DFT results

We ran Boltzmann equation in r2SCAN, with Sr's mass set to 300 on SrPd3O6 (space group Cmmm, orthorhombic) (temperature: 300, mass of: Sr, mass: 300.0) (remark: without scattering by electrons) and found that its orientation-averaged phonon thermal conductivity at 300 K from the Boltzmann transport equation using r²SCAN and a modified mass for one element is 29.57 W m⁻¹ K⁻¹, its phonon thermal conductivity κph in the highest-κ direction at 300 K, from the Boltzmann equation with r2SCAN and a modified mass for one element is 36.91 W m⁻¹ K⁻¹, its lowest directional κL at 300 K (r2SCAN, phonon BTE, mass of one element altered) is 25.13 W m⁻¹ K⁻¹, its lattice thermal conductivity anisotropy κ_max/κ_min at 300 K with one element's mass changed (BTE, r2SCAN) is 1.47, its direction-averaged κL at 300 K without isotope scattering (r2SCAN phonon BTE, modified atomic mass for one element) is 31.24 W m⁻¹ K⁻¹ and its lattice thermal conductivity along the a axis at 300 K from the Boltzmann transport equation in r2SCAN with the atomic mass of one element changed is 26.68 W m⁻¹ K⁻¹.

When CaPo (space group Fm-3m) (temperature: 300, grain: 50, mass of: Ca, mass: 137.3) is calculated with Boltzmann equation in r2SCAN, with Ca's mass set to 137.3, the orientation-averaged phonon thermal conductivity at 300 K from the Boltzmann transport equation using r²SCAN and a modified mass for one element is 6.25 W m⁻¹ K⁻¹, the phonon thermal conductivity κph in the highest-κ direction at 300 K, from the Boltzmann equation with r2SCAN and a modified mass for one element is 6.25 W m⁻¹ K⁻¹, the lowest directional κL at 300 K (r2SCAN, phonon BTE, mass of one element altered) is 6.25 W m⁻¹ K⁻¹, the lattice thermal conductivity anisotropy κ_max/κ_min at 300 K with one element's mass changed (BTE, r2SCAN) is 1.00, the direction-averaged κL at 300 K without isotope scattering (r2SCAN phonon BTE, modified atomic mass for one element) is 6.31 W m⁻¹ K⁻¹ and the r²SCAN BTE mode-averaged phonon linewidth normalized by frequency at 300 K with mass substitution on one element is 1.25 %.

We ran Boltzmann equation in r2SCAN, with Ga's mass set to 204 on Pr3GaSe2 (space group Immm, orthorhombic) (temperature: 300, mass of: Ga, mass: 204.0) (remark: without scattering by electrons; metallic, and in good metals electrons carry most of the heat; the lattice part leaves out scattering by electrons, so may be too high) and found that its orientation-averaged phonon thermal conductivity at 300 K from the Boltzmann transport equation using r²SCAN and a modified mass for one element is 10.48 W m⁻¹ K⁻¹, its phonon thermal conductivity κph in the highest-κ direction at 300 K, from the Boltzmann equation with r2SCAN and a modified mass for one element is 14.21 W m⁻¹ K⁻¹, its lowest directional κL at 300 K (r2SCAN, phonon BTE, mass of one element altered) is 7.71 W m⁻¹ K⁻¹, its lattice thermal conductivity anisotropy κ_max/κ_min at 300 K with one element's mass changed (BTE, r2SCAN) is 1.84, its direction-averaged κL at 300 K without isotope scattering (r2SCAN phonon BTE, modified atomic mass for one element) is 10.81 W m⁻¹ K⁻¹ and its lattice thermal conductivity along the a axis at 300 K from the Boltzmann transport equation in r2SCAN with the atomic mass of one element changed is 9.52 W m⁻¹ K⁻¹.

When GdRhTe (space group F-43m, cubic) (temperature: 300, mass of: Rh, mass: 25.0) is calculated with Boltzmann equation in r2SCAN, with Rh's mass set to 25 (remark: without scattering by spins), the orientation-averaged phonon thermal conductivity at 300 K from the Boltzmann transport equation using r²SCAN and a modified mass for one element is 9.42 W m⁻¹ K⁻¹, the phonon thermal conductivity κph in the highest-κ direction at 300 K, from the Boltzmann equation with r2SCAN and a modified mass for one element is 9.42 W m⁻¹ K⁻¹, the lowest directional κL at 300 K (r2SCAN, phonon BTE, mass of one element altered) is 9.42 W m⁻¹ K⁻¹, the lattice thermal conductivity anisotropy κ_max/κ_min at 300 K with one element's mass changed (BTE, r2SCAN) is 1.00, the direction-averaged κL at 300 K without isotope scattering (r2SCAN phonon BTE, modified atomic mass for one element) is 9.57 W m⁻¹ K⁻¹ and the lattice thermal conductivity along the a axis at 300 K from the Boltzmann transport equation in r2SCAN with the atomic mass of one element changed is 9.42 W m⁻¹ K⁻¹.

We ran Boltzmann equation in r2SCAN, with Te's mass set to 32.1 on Cu2ZnSiTe2S2 (space group Fmm2, orthorhombic) (temperature: 300, mass of: Te, mass: 32.1) and found that its orientation-averaged phonon thermal conductivity at 300 K from the Boltzmann transport equation using r²SCAN and a modified mass for one element is 4.49 W m⁻¹ K⁻¹, its phonon thermal conductivity κph in the highest-κ direction at 300 K, from the Boltzmann equation with r2SCAN and a modified mass for one element is 4.69 W m⁻¹ K⁻¹, its lowest directional κL at 300 K (r2SCAN, phonon BTE, mass of one element altered) is 4.30 W m⁻¹ K⁻¹, its lattice thermal conductivity anisotropy κ_max/κ_min at 300 K with one element's mass changed (BTE, r2SCAN) is 1.09, its direction-averaged κL at 300 K without isotope scattering (r2SCAN phonon BTE, modified atomic mass for one element) is 4.54 W m⁻¹ K⁻¹ and its r²SCAN BTE mode-averaged phonon linewidth normalized by frequency at 300 K with mass substitution on one element is 3.61 %.

We ran Boltzmann equation in r2SCAN, with Hg's mass set to 65 on HgAl2Te4 (space group I-4) (temperature: 300, mass of: Hg, mass: 65.0) and found that its orientation-averaged phonon thermal conductivity at 300 K from the Boltzmann transport equation using r²SCAN and a modified mass for one element is 3.12 W m⁻¹ K⁻¹, its phonon thermal conductivity κph in the highest-κ direction at 300 K, from the Boltzmann equation with r2SCAN and a modified mass for one element is 3.26 W m⁻¹ K⁻¹, its lowest directional κL at 300 K (r2SCAN, phonon BTE, mass of one element altered) is 3.05 W m⁻¹ K⁻¹, its lattice thermal conductivity anisotropy κ_max/κ_min at 300 K with one element's mass changed (BTE, r2SCAN) is 1.07, its direction-averaged κL at 300 K without isotope scattering (r2SCAN phonon BTE, modified atomic mass for one element) is 3.16 W m⁻¹ K⁻¹ and its r²SCAN BTE mode-averaged phonon linewidth normalized by frequency at 300 K with mass substitution on one element is 1.33 %.

We ran Boltzmann equation in r2SCAN+rVV10, with P's mass set to 300 on Ba3As2P (space group P-62m, hexagonal) (temperature: 300, mass of: P, mass: 300.0) and found that its orientation-averaged phonon thermal conductivity at 300 K from the Boltzmann transport equation using r²SCAN and a modified mass for one element is 1.45 W m⁻¹ K⁻¹, its phonon thermal conductivity κph in the highest-κ direction at 300 K, from the Boltzmann equation with r2SCAN and a modified mass for one element is 1.54 W m⁻¹ K⁻¹, its lowest directional κL at 300 K (r2SCAN, phonon BTE, mass of one element altered) is 1.41 W m⁻¹ K⁻¹, its lattice thermal conductivity anisotropy κ_max/κ_min at 300 K with one element's mass changed (BTE, r2SCAN) is 1.10, its direction-averaged κL at 300 K without isotope scattering (r2SCAN phonon BTE, modified atomic mass for one element) is 1.46 W m⁻¹ K⁻¹ and its r²SCAN BTE mode-averaged phonon linewidth normalized by frequency at 300 K with mass substitution on one element is 2.40 %.

When AuSbSe (space group Pca21) (temperature: 300, mass of: Sb, mass: 74.9) is calculated with Boltzmann equation in r2SCAN+D4, with Sb's mass set to 74.9, the orientation-averaged phonon thermal conductivity at 300 K from the Boltzmann transport equation using r²SCAN and a modified mass for one element is 3.66 W m⁻¹ K⁻¹, the phonon thermal conductivity κph in the highest-κ direction at 300 K, from the Boltzmann equation with r2SCAN and a modified mass for one element is 5.49 W m⁻¹ K⁻¹, the lowest directional κL at 300 K (r2SCAN, phonon BTE, mass of one element altered) is 0.65 W m⁻¹ K⁻¹, the lattice thermal conductivity anisotropy κ_max/κ_min at 300 K with one element's mass changed (BTE, r2SCAN) is 8.48, the direction-averaged κL at 300 K without isotope scattering (r2SCAN phonon BTE, modified atomic mass for one element) is 3.70 W m⁻¹ K⁻¹ and the r²SCAN BTE mode-averaged phonon linewidth normalized by frequency at 300 K with mass substitution on one element is 1.10 %.

When monoclinic Cu2SiS3 (space group Cc) (temperature: 300, mass of: S, mass: 127.6) is calculated with Boltzmann equation in r2SCAN, with S's mass set to 127.6, the orientation-averaged phonon thermal conductivity at 300 K from the Boltzmann transport equation using r²SCAN and a modified mass for one element is 4.40 W m⁻¹ K⁻¹, the phonon thermal conductivity κph in the highest-κ direction at 300 K, from the Boltzmann equation with r2SCAN and a modified mass for one element is 5.01 W m⁻¹ K⁻¹, the lowest directional κL at 300 K (r2SCAN, phonon BTE, mass of one element altered) is 4.08 W m⁻¹ K⁻¹, the lattice thermal conductivity anisotropy κ_max/κ_min at 300 K with one element's mass changed (BTE, r2SCAN) is 1.23, the direction-averaged κL at 300 K without isotope scattering (r2SCAN phonon BTE, modified atomic mass for one element) is 4.44 W m⁻¹ K⁻¹ and the r²SCAN BTE mode-averaged phonon linewidth normalized by frequency at 300 K with mass substitution on one element is 2.41 %.

When 2H-YCuO2 (space group P63/mmc) (temperature: 300, mass of: Y, mass: 175.0) is calculated with Boltzmann equation in r2SCAN, with Y's mass set to 175, the orientation-averaged phonon thermal conductivity at 300 K from the Boltzmann transport equation using r²SCAN and a modified mass for one element is 20.06 W m⁻¹ K⁻¹, the phonon thermal conductivity κph in the highest-κ direction at 300 K, from the Boltzmann equation with r2SCAN and a modified mass for one element is 21.08 W m⁻¹ K⁻¹, the lowest directional κL at 300 K (r2SCAN, phonon BTE, mass of one element altered) is 19.54 W m⁻¹ K⁻¹, the lattice thermal conductivity anisotropy κ_max/κ_min at 300 K with one element's mass changed (BTE, r2SCAN) is 1.08, the direction-averaged κL at 300 K without isotope scattering (r2SCAN phonon BTE, modified atomic mass for one element) is 20.25 W m⁻¹ K⁻¹ and the r²SCAN BTE mode-averaged phonon linewidth normalized by frequency at 300 K with mass substitution on one element is 1.61 %.

We ran Boltzmann equation in r2SCAN, with O's mass set to 1 on Y4Al2O (space group I4/mmm, tetragonal) (temperature: 300, grain: 20, mass of: O, mass: 1.0) (remark: without scattering by electrons; metallic, and in good metals electrons carry most of the heat; the lattice part leaves out scattering by electrons, so may be too high) and found that its orientation-averaged phonon thermal conductivity at 300 K from the Boltzmann transport equation using r²SCAN and a modified mass for one element is 3.55 W m⁻¹ K⁻¹, its phonon thermal conductivity κph in the highest-κ direction at 300 K, from the Boltzmann equation with r2SCAN and a modified mass for one element is 4.49 W m⁻¹ K⁻¹, its lowest directional κL at 300 K (r2SCAN, phonon BTE, mass of one element altered) is 1.67 W m⁻¹ K⁻¹, its lattice thermal conductivity anisotropy κ_max/κ_min at 300 K with one element's mass changed (BTE, r2SCAN) is 2.68, its direction-averaged κL at 300 K without isotope scattering (r2SCAN phonon BTE, modified atomic mass for one element) is 3.55 W m⁻¹ K⁻¹ and its lattice thermal conductivity along the a axis at 300 K from the Boltzmann transport equation in r2SCAN with the atomic mass of one element changed is 4.49 W m⁻¹ K⁻¹.

We ran Boltzmann equation in r2SCAN+rVV10, with Hg's mass set to 112.4 on HgCd4Ga2Se8 (space group I-4m2) (temperature: 300, mass of: Hg, mass: 112.4) and found that its orientation-averaged phonon thermal conductivity at 300 K from the Boltzmann transport equation using r²SCAN and a modified mass for one element is 2.09 W m⁻¹ K⁻¹, its phonon thermal conductivity κph in the highest-κ direction at 300 K, from the Boltzmann equation with r2SCAN and a modified mass for one element is 2.41 W m⁻¹ K⁻¹, its lowest directional κL at 300 K (r2SCAN, phonon BTE, mass of one element altered) is 1.93 W m⁻¹ K⁻¹, its lattice thermal conductivity anisotropy κ_max/κ_min at 300 K with one element's mass changed (BTE, r2SCAN) is 1.25, its direction-averaged κL at 300 K without isotope scattering (r2SCAN phonon BTE, modified atomic mass for one element) is 2.11 W m⁻¹ K⁻¹ and its r²SCAN BTE mode-averaged phonon linewidth normalized by frequency at 300 K with mass substitution on one element is 2.53 %.

When ordered Mg0.5Hg0.5Te (space group I-42d, tetragonal) (temperature: 300, mass of: Mg, mass: 200.6) is calculated with Boltzmann equation in r2SCAN+rVV10, with Mg's mass set to 200.6, the orientation-averaged phonon thermal conductivity at 300 K from the Boltzmann transport equation using r²SCAN and a modified mass for one element is 0.93 W m⁻¹ K⁻¹, the phonon thermal conductivity κph in the highest-κ direction at 300 K, from the Boltzmann equation with r2SCAN and a modified mass for one element is 0.96 W m⁻¹ K⁻¹, the lowest directional κL at 300 K (r2SCAN, phonon BTE, mass of one element altered) is 0.91 W m⁻¹ K⁻¹, the lattice thermal conductivity anisotropy κ_max/κ_min at 300 K with one element's mass changed (BTE, r2SCAN) is 1.06, the direction-averaged κL at 300 K without isotope scattering (r2SCAN phonon BTE, modified atomic mass for one element) is 0.93 W m⁻¹ K⁻¹ and the r²SCAN BTE mode-averaged phonon linewidth normalized by frequency at 300 K with mass substitution on one element is 3.50 %.

We ran Boltzmann equation in r2SCAN, with Al's mass set to 80 on Sm2AlS (space group Cmcm, orthorhombic) (temperature: 300, mass of: Al, mass: 80.0) (remark: without scattering by electrons; metallic, and in good metals electrons carry most of the heat; the lattice part leaves out scattering by electrons, so may be too high) and found that its orientation-averaged phonon thermal conductivity at 300 K from the Boltzmann transport equation using r²SCAN and a modified mass for one element is 5.50 W m⁻¹ K⁻¹, its phonon thermal conductivity κph in the highest-κ direction at 300 K, from the Boltzmann equation with r2SCAN and a modified mass for one element is 7.09 W m⁻¹ K⁻¹, its lowest directional κL at 300 K (r2SCAN, phonon BTE, mass of one element altered) is 3.47 W m⁻¹ K⁻¹, its lattice thermal conductivity anisotropy κ_max/κ_min at 300 K with one element's mass changed (BTE, r2SCAN) is 2.04, its direction-averaged κL at 300 K without isotope scattering (r2SCAN phonon BTE, modified atomic mass for one element) is 5.72 W m⁻¹ K⁻¹ and its lattice thermal conductivity along the a axis at 300 K from the Boltzmann transport equation in r2SCAN with the atomic mass of one element changed is 5.94 W m⁻¹ K⁻¹.

We ran Boltzmann equation in r2SCAN, with Sr's mass set to 24 on SrAgO2 (space group C2/m, monoclinic) (temperature: 300, grain: 20, mass of: Sr, mass: 24.0) and found that its orientation-averaged phonon thermal conductivity at 300 K from the Boltzmann transport equation using r²SCAN and a modified mass for one element is 7.28 W m⁻¹ K⁻¹, its phonon thermal conductivity κph in the highest-κ direction at 300 K, from the Boltzmann equation with r2SCAN and a modified mass for one element is 8.49 W m⁻¹ K⁻¹, its lowest directional κL at 300 K (r2SCAN, phonon BTE, mass of one element altered) is 6.32 W m⁻¹ K⁻¹, its lattice thermal conductivity anisotropy κ_max/κ_min at 300 K with one element's mass changed (BTE, r2SCAN) is 1.34, its direction-averaged κL at 300 K without isotope scattering (r2SCAN phonon BTE, modified atomic mass for one element) is 7.33 W m⁻¹ K⁻¹ and its r²SCAN BTE mode-averaged phonon linewidth normalized by frequency at 300 K with mass substitution on one element is 1.55 %.

When wurtzite-derived Zn3MoN4 (temperature: 300, grain: 20, mass of: Zn, mass: 24.3) is calculated with Boltzmann equation in r2SCAN, with Zn's mass set to 24.3, the orientation-averaged phonon thermal conductivity at 300 K from the Boltzmann transport equation using r²SCAN and a modified mass for one element is 45.12 W m⁻¹ K⁻¹, the phonon thermal conductivity κph in the highest-κ direction at 300 K, from the Boltzmann equation with r2SCAN and a modified mass for one element is 47.99 W m⁻¹ K⁻¹, the lowest directional κL at 300 K (r2SCAN, phonon BTE, mass of one element altered) is 40.78 W m⁻¹ K⁻¹, the lattice thermal conductivity anisotropy κ_max/κ_min at 300 K with one element's mass changed (BTE, r2SCAN) is 1.18, the direction-averaged κL at 300 K without isotope scattering (r2SCAN phonon BTE, modified atomic mass for one element) is 48.15 W m⁻¹ K⁻¹ and the r²SCAN BTE mode-averaged phonon linewidth normalized by frequency at 300 K with mass substitution on one element is 1.00 %.

When spinel cadmium indium oxide (space group Fd-3m, cubic) (temperature: 300, mass of: Cd, mass: 200.6) is calculated with Boltzmann equation in r2SCAN, with Cd's mass set to 200.6, the orientation-averaged phonon thermal conductivity at 300 K from the Boltzmann transport equation using r²SCAN and a modified mass for one element is 13.10 W m⁻¹ K⁻¹, the phonon thermal conductivity κph in the highest-κ direction at 300 K, from the Boltzmann equation with r2SCAN and a modified mass for one element is 13.10 W m⁻¹ K⁻¹, the lowest directional κL at 300 K (r2SCAN, phonon BTE, mass of one element altered) is 13.10 W m⁻¹ K⁻¹, the lattice thermal conductivity anisotropy κ_max/κ_min at 300 K with one element's mass changed (BTE, r2SCAN) is 1.00, the direction-averaged κL at 300 K without isotope scattering (r2SCAN phonon BTE, modified atomic mass for one element) is 13.27 W m⁻¹ K⁻¹ and the r²SCAN BTE mode-averaged phonon linewidth normalized by frequency at 300 K with mass substitution on one element is 1.56 %.

When SrCaMgBi2 (space group Cmc21, orthorhombic) (temperature: 300, mass of: Sr, mass: 137.3) is calculated with Boltzmann equation in r2SCAN+rVV10, with Sr's mass set to 137.3, the orientation-averaged phonon thermal conductivity at 300 K from the Boltzmann transport equation using r²SCAN and a modified mass for one element is 1.54 W m⁻¹ K⁻¹, the phonon thermal conductivity κph in the highest-κ direction at 300 K, from the Boltzmann equation with r2SCAN and a modified mass for one element is 2.15 W m⁻¹ K⁻¹, the lowest directional κL at 300 K (r2SCAN, phonon BTE, mass of one element altered) is 1.00 W m⁻¹ K⁻¹, the lattice thermal conductivity anisotropy κ_max/κ_min at 300 K with one element's mass changed (BTE, r2SCAN) is 2.16, the direction-averaged κL at 300 K without isotope scattering (r2SCAN phonon BTE, modified atomic mass for one element) is 1.57 W m⁻¹ K⁻¹ and the r²SCAN BTE mode-averaged phonon linewidth normalized by frequency at 300 K with mass substitution on one element is 1.79 %.

We ran Boltzmann equation in r2SCAN, with Al's mass set to 69.7 on ZnAlON (space group Pmc21, orthorhombic) (temperature: 300, mass of: Al, mass: 69.7) and found that its orientation-averaged phonon thermal conductivity at 300 K from the Boltzmann transport equation using r²SCAN and a modified mass for one element is 32.62 W m⁻¹ K⁻¹, its phonon thermal conductivity κph in the highest-κ direction at 300 K, from the Boltzmann equation with r2SCAN and a modified mass for one element is 40.36 W m⁻¹ K⁻¹, its lowest directional κL at 300 K (r2SCAN, phonon BTE, mass of one element altered) is 26.49 W m⁻¹ K⁻¹, its lattice thermal conductivity anisotropy κ_max/κ_min at 300 K with one element's mass changed (BTE, r2SCAN) is 1.52, its direction-averaged κL at 300 K without isotope scattering (r2SCAN phonon BTE, modified atomic mass for one element) is 33.66 W m⁻¹ K⁻¹ and its r²SCAN BTE mode-averaged phonon linewidth normalized by frequency at 300 K with mass substitution on one element is 0.95 %.

We ran Boltzmann equation in r2SCAN+rVV10, with In's mass set to 4 on ordered In0.125Al0.875As (space group F-43m, cubic) (temperature: 300, mass of: In, mass: 4.0) and found that its orientation-averaged phonon thermal conductivity at 300 K from the Boltzmann transport equation using r²SCAN and a modified mass for one element is 63.97 W m⁻¹ K⁻¹, its phonon thermal conductivity κph in the highest-κ direction at 300 K, from the Boltzmann equation with r2SCAN and a modified mass for one element is 63.97 W m⁻¹ K⁻¹, its lowest directional κL at 300 K (r2SCAN, phonon BTE, mass of one element altered) is 63.97 W m⁻¹ K⁻¹, its lattice thermal conductivity anisotropy κ_max/κ_min at 300 K with one element's mass changed (BTE, r2SCAN) is 1.00, its direction-averaged κL at 300 K without isotope scattering (r2SCAN phonon BTE, modified atomic mass for one element) is 63.97 W m⁻¹ K⁻¹ and its r²SCAN BTE mode-averaged phonon linewidth normalized by frequency at 300 K with mass substitution on one element is 0.28 %.

We ran Boltzmann equation in r2SCAN+rVV10, with Te's mass set to 79 on MgZn2Te3 (space group Imm2, orthorhombic) (temperature: 300, mass of: Te, mass: 79.0) and found that its orientation-averaged phonon thermal conductivity at 300 K from the Boltzmann transport equation using r²SCAN and a modified mass for one element is 10.53 W m⁻¹ K⁻¹, its phonon thermal conductivity κph in the highest-κ direction at 300 K, from the Boltzmann equation with r2SCAN and a modified mass for one element is 11.29 W m⁻¹ K⁻¹, its lowest directional κL at 300 K (r2SCAN, phonon BTE, mass of one element altered) is 10.12 W m⁻¹ K⁻¹, its lattice thermal conductivity anisotropy κ_max/κ_min at 300 K with one element's mass changed (BTE, r2SCAN) is 1.12, its direction-averaged κL at 300 K without isotope scattering (r2SCAN phonon BTE, modified atomic mass for one element) is 10.82 W m⁻¹ K⁻¹ and its r²SCAN BTE mode-averaged phonon linewidth normalized by frequency at 300 K with mass substitution on one element is 1.13 %.

We ran Boltzmann equation in r2SCAN+rVV10, with As's mass set to 300 on InAsSe (space group Pbam, orthorhombic) (temperature: 300, mass of: As, mass: 300.0) (remark: relaxed again to a volume 9% smaller than its try's) and found that its orientation-averaged phonon thermal conductivity at 300 K from the Boltzmann transport equation using r²SCAN and a modified mass for one element is 2.93 W m⁻¹ K⁻¹, its phonon thermal conductivity κph in the highest-κ direction at 300 K, from the Boltzmann equation with r2SCAN and a modified mass for one element is 7.18 W m⁻¹ K⁻¹, its lowest directional κL at 300 K (r2SCAN, phonon BTE, mass of one element altered) is 0.61 W m⁻¹ K⁻¹, its lattice thermal conductivity anisotropy κ_max/κ_min at 300 K with one element's mass changed (BTE, r2SCAN) is 11.74, its direction-averaged κL at 300 K without isotope scattering (r2SCAN phonon BTE, modified atomic mass for one element) is 2.96 W m⁻¹ K⁻¹ and its r²SCAN BTE mode-averaged phonon linewidth normalized by frequency at 300 K with mass substitution on one element is 1.05 %.

We ran Boltzmann equation in r2SCAN, with Sr's mass set to 137.3 on Sr2Sc2O5 (space group Ima2, orthorhombic) (temperature: 300, mass of: Sr, mass: 137.3) and found that its orientation-averaged phonon thermal conductivity at 300 K from the Boltzmann transport equation using r²SCAN and a modified mass for one element is 3.12 W m⁻¹ K⁻¹, its phonon thermal conductivity κph in the highest-κ direction at 300 K, from the Boltzmann equation with r2SCAN and a modified mass for one element is 3.41 W m⁻¹ K⁻¹, its lowest directional κL at 300 K (r2SCAN, phonon BTE, mass of one element altered) is 2.85 W m⁻¹ K⁻¹, its lattice thermal conductivity anisotropy κ_max/κ_min at 300 K with one element's mass changed (BTE, r2SCAN) is 1.19, its direction-averaged κL at 300 K without isotope scattering (r2SCAN phonon BTE, modified atomic mass for one element) is 3.12 W m⁻¹ K⁻¹ and its r²SCAN BTE mode-averaged phonon linewidth normalized by frequency at 300 K with mass substitution on one element is 3.55 %.

We ran Boltzmann equation in r2SCAN+rVV10, with Cl's mass set to 79.9 on IrTe6Cl3 (space group R-3c, rhombohedral) (temperature: 300, mass of: Cl, mass: 79.9) and found that its orientation-averaged phonon thermal conductivity at 300 K from the Boltzmann transport equation using r²SCAN and a modified mass for one element is 0.90 W m⁻¹ K⁻¹, its phonon thermal conductivity κph in the highest-κ direction at 300 K, from the Boltzmann equation with r2SCAN and a modified mass for one element is 1.85 W m⁻¹ K⁻¹, its lowest directional κL at 300 K (r2SCAN, phonon BTE, mass of one element altered) is 0.43 W m⁻¹ K⁻¹, its lattice thermal conductivity anisotropy κ_max/κ_min at 300 K with one element's mass changed (BTE, r2SCAN) is 4.33, its direction-averaged κL at 300 K without isotope scattering (r2SCAN phonon BTE, modified atomic mass for one element) is 0.91 W m⁻¹ K⁻¹ and its r²SCAN BTE mode-averaged phonon linewidth normalized by frequency at 300 K with mass substitution on one element is 2.70 %.

When scheelite-type yttrium vanadate (temperature: 300, grain: 20, mass of: Y, mass: 175.0) is calculated with Boltzmann equation in r2SCAN, with Y's mass set to 175, the orientation-averaged phonon thermal conductivity at 300 K from the Boltzmann transport equation using r²SCAN and a modified mass for one element is 6.35 W m⁻¹ K⁻¹, the phonon thermal conductivity κph in the highest-κ direction at 300 K, from the Boltzmann equation with r2SCAN and a modified mass for one element is 6.75 W m⁻¹ K⁻¹, the lowest directional κL at 300 K (r2SCAN, phonon BTE, mass of one element altered) is 5.55 W m⁻¹ K⁻¹, the lattice thermal conductivity anisotropy κ_max/κ_min at 300 K with one element's mass changed (BTE, r2SCAN) is 1.22, the direction-averaged κL at 300 K without isotope scattering (r2SCAN phonon BTE, modified atomic mass for one element) is 6.36 W m⁻¹ K⁻¹ and the r²SCAN BTE mode-averaged phonon linewidth normalized by frequency at 300 K with mass substitution on one element is 1.68 %.

We ran Boltzmann equation in r2SCAN, with As's mass set to 150 on HfAsTe (space group Immm, orthorhombic) (temperature: 300, mass of: As, mass: 150.0) (remark: without scattering by electrons; metallic, and in good metals electrons carry most of the heat; the lattice part leaves out scattering by electrons, so may be too high) and found that its orientation-averaged phonon thermal conductivity at 300 K from the Boltzmann transport equation using r²SCAN and a modified mass for one element is 12.07 W m⁻¹ K⁻¹, its phonon thermal conductivity κph in the highest-κ direction at 300 K, from the Boltzmann equation with r2SCAN and a modified mass for one element is 14.26 W m⁻¹ K⁻¹, its lowest directional κL at 300 K (r2SCAN, phonon BTE, mass of one element altered) is 9.59 W m⁻¹ K⁻¹, its lattice thermal conductivity anisotropy κ_max/κ_min at 300 K with one element's mass changed (BTE, r2SCAN) is 1.49, its direction-averaged κL at 300 K without isotope scattering (r2SCAN phonon BTE, modified atomic mass for one element) is 12.61 W m⁻¹ K⁻¹ and its lattice thermal conductivity along the a axis at 300 K from the Boltzmann transport equation in r2SCAN with the atomic mass of one element changed is 14.26 W m⁻¹ K⁻¹.

When Cu3NbTe3S (space group R3m, rhombohedral) (temperature: 300, mass of: S, mass: 127.6) is calculated with Boltzmann equation in r2SCAN, with S's mass set to 127.6, the orientation-averaged phonon thermal conductivity at 300 K from the Boltzmann transport equation using r²SCAN and a modified mass for one element is 4.42 W m⁻¹ K⁻¹, the phonon thermal conductivity κph in the highest-κ direction at 300 K, from the Boltzmann equation with r2SCAN and a modified mass for one element is 4.51 W m⁻¹ K⁻¹, the lowest directional κL at 300 K (r2SCAN, phonon BTE, mass of one element altered) is 4.24 W m⁻¹ K⁻¹, the lattice thermal conductivity anisotropy κ_max/κ_min at 300 K with one element's mass changed (BTE, r2SCAN) is 1.06, the direction-averaged κL at 300 K without isotope scattering (r2SCAN phonon BTE, modified atomic mass for one element) is 4.50 W m⁻¹ K⁻¹ and the r²SCAN BTE mode-averaged phonon linewidth normalized by frequency at 300 K with mass substitution on one element is 1.16 %.

We ran Boltzmann equation in r2SCAN, with Sc's mass set to 88.9 on Sc2SeO6 (space group P212121) (temperature: 300, mass of: Sc, mass: 88.9) and found that its orientation-averaged phonon thermal conductivity at 300 K from the Boltzmann transport equation using r²SCAN and a modified mass for one element is 3.68 W m⁻¹ K⁻¹, its phonon thermal conductivity κph in the highest-κ direction at 300 K, from the Boltzmann equation with r2SCAN and a modified mass for one element is 4.08 W m⁻¹ K⁻¹, its lowest directional κL at 300 K (r2SCAN, phonon BTE, mass of one element altered) is 3.34 W m⁻¹ K⁻¹, its lattice thermal conductivity anisotropy κ_max/κ_min at 300 K with one element's mass changed (BTE, r2SCAN) is 1.22, its direction-averaged κL at 300 K without isotope scattering (r2SCAN phonon BTE, modified atomic mass for one element) is 3.69 W m⁻¹ K⁻¹ and its r²SCAN BTE mode-averaged phonon linewidth normalized by frequency at 300 K with mass substitution on one element is 1.82 %.

When Mg2ZnSe2S (space group Cmc21) (temperature: 300, mass of: Zn, mass: 24.3) is calculated with Boltzmann equation in r2SCAN+rVV10, with Zn's mass set to 24.3, the orientation-averaged phonon thermal conductivity at 300 K from the Boltzmann transport equation using r²SCAN and a modified mass for one element is 10.77 W m⁻¹ K⁻¹, the phonon thermal conductivity κph in the highest-κ direction at 300 K, from the Boltzmann equation with r2SCAN and a modified mass for one element is 11.73 W m⁻¹ K⁻¹, the lowest directional κL at 300 K (r2SCAN, phonon BTE, mass of one element altered) is 9.62 W m⁻¹ K⁻¹, the lattice thermal conductivity anisotropy κ_max/κ_min at 300 K with one element's mass changed (BTE, r2SCAN) is 1.22, the direction-averaged κL at 300 K without isotope scattering (r2SCAN phonon BTE, modified atomic mass for one element) is 11.24 W m⁻¹ K⁻¹ and the r²SCAN BTE mode-averaged phonon linewidth normalized by frequency at 300 K with mass substitution on one element is 0.93 %.

When ZnIn2SnP4 (space group I-42m, tetragonal) (temperature: 300, mass of: Zn, mass: 115.0) is calculated with Boltzmann equation in r2SCAN+rVV10, with Zn's mass set to 115, the orientation-averaged phonon thermal conductivity at 300 K from the Boltzmann transport equation using r²SCAN and a modified mass for one element is 31.99 W m⁻¹ K⁻¹, the phonon thermal conductivity κph in the highest-κ direction at 300 K, from the Boltzmann equation with r2SCAN and a modified mass for one element is 32.01 W m⁻¹ K⁻¹, the lowest directional κL at 300 K (r2SCAN, phonon BTE, mass of one element altered) is 31.95 W m⁻¹ K⁻¹, the lattice thermal conductivity anisotropy κ_max/κ_min at 300 K with one element's mass changed (BTE, r2SCAN) is 1.00, the direction-averaged κL at 300 K without isotope scattering (r2SCAN phonon BTE, modified atomic mass for one element) is 34.14 W m⁻¹ K⁻¹ and the r²SCAN BTE mode-averaged phonon linewidth normalized by frequency at 300 K with mass substitution on one element is 0.35 %.

We ran Boltzmann equation in r2SCAN, with Hf's mass set to 96 on HfMoSb4 (space group Cm) (temperature: 300, mass of: Hf, mass: 96.0) (remark: without scattering by electrons) and found that its orientation-averaged phonon thermal conductivity at 300 K from the Boltzmann transport equation using r²SCAN and a modified mass for one element is 7.52 W m⁻¹ K⁻¹, its phonon thermal conductivity κph in the highest-κ direction at 300 K, from the Boltzmann equation with r2SCAN and a modified mass for one element is 8.07 W m⁻¹ K⁻¹, its lowest directional κL at 300 K (r2SCAN, phonon BTE, mass of one element altered) is 7.20 W m⁻¹ K⁻¹, its lattice thermal conductivity anisotropy κ_max/κ_min at 300 K with one element's mass changed (BTE, r2SCAN) is 1.12, its direction-averaged κL at 300 K without isotope scattering (r2SCAN phonon BTE, modified atomic mass for one element) is 7.61 W m⁻¹ K⁻¹ and its lattice thermal conductivity along the a axis at 300 K from the Boltzmann transport equation in r2SCAN with the atomic mass of one element changed is 8.02 W m⁻¹ K⁻¹.

We ran Boltzmann equation in r2SCAN, with S's mass set to 79 on CuBe2GaS4 (space group I-42m, tetragonal) (temperature: 300, mass of: S, mass: 79.0) and found that its orientation-averaged phonon thermal conductivity at 300 K from the Boltzmann transport equation using r²SCAN and a modified mass for one element is 20.93 W m⁻¹ K⁻¹, its phonon thermal conductivity κph in the highest-κ direction at 300 K, from the Boltzmann equation with r2SCAN and a modified mass for one element is 21.76 W m⁻¹ K⁻¹, its lowest directional κL at 300 K (r2SCAN, phonon BTE, mass of one element altered) is 19.25 W m⁻¹ K⁻¹, its lattice thermal conductivity anisotropy κ_max/κ_min at 300 K with one element's mass changed (BTE, r2SCAN) is 1.13, its direction-averaged κL at 300 K without isotope scattering (r2SCAN phonon BTE, modified atomic mass for one element) is 21.35 W m⁻¹ K⁻¹ and its r²SCAN BTE mode-averaged phonon linewidth normalized by frequency at 300 K with mass substitution on one element is 0.94 %.